Simulation summary

Calculations on Ni4SbPAs2 (Pmm2) (periodic 2/2 multilayer) with PBEsol yield a density of electronic states g(E) within roughly 0.4 eV on either side of the Fermi level of 0.552 states/eV per atom.
Calculations on MnPtSe2 (Pmma) with PET-OMat-S (machine-learned potential) (remark: doubtful: it relaxed to a cell whose proportions differ from the given one's by over 8%) yield a V/N of 19.4 Å3/atom.
With PET-OMat-S (machine-learned potential), we obtain for TaNbC2 (Pmma) a G_Hill of 133.3 GPa, a Hill-averaged Young's modulus of 346.1 GPa, a highest Γ-point phonon frequency of the simulation cell of 708.6 1/cm, a polycrystalline Poisson's ratio ν (Hill average) of 0.298, a v_L (polycrystal) of 6.513 km s⁻¹ and a transverse elastic wave velocity in the polycrystal of 3.491 km s⁻¹.
Calculations on Ba6PNBi2 (P-6m2) (periodic 2/2 multilayer) with PBE yield an E_form of -0.80 eV per atom.
Calculations on Al2SbAs (P-4m2) (periodic 1/1 multilayer) with PBE yield a B_0 of 57 GPa.
With LDA, we obtain for CuCo2Ge2 (Pmma) a total magnetic moment per atom of 0.00 μB per atom.
With PBEsol, we obtain for Ba2Ag2BiAs (P-6m2) (periodic 1/1 multilayer) a transverse elastic wave velocity in the polycrystal of 1.914 km s⁻¹ and an elastic-constant Debye temperature T_D of 205.0 K.
Calculations on cubic perovskite barium zirconate with r2SCAN (remark: doubtful) yield a harmonic average of the effective mass of holes over crystal directions of 1.271 mₑ.
With PBE+D3, we obtain for In4AlGaN6 (Pm) (periodic 1/1 multilayer) (remark: doubtful: it includes the strain energy of another functional's geometry) an E_form of -0.24 eV per atom.
Calculations on a 2D sheet of SnSe2 (tin diselenide) with PBE+D3(BJ) yield a CBM depth below vacuum of 5.18 eV.
Calculations on LiInAu2B4C4 (P-3m1) (periodic 1/1 multilayer) with rVV10 yield a density of electronic states g(E) within roughly 0.4 eV on either side of the Fermi level of 0.304 states/eV per atom.
Calculations on 1T-hafnium disulfide (P-3m1) with PBE+D3(BJ) yield a V/N of 21.6 Å3/atom.